r2SCAN gives NaLa2Y11N13 [P4/mmm, no. 123] a volume of 16.3 Å^3/atom.
r2SCAN predicts that Li2MgGeS4 [I-4, no. 82] has a volume of 20.9 Å^3/atom.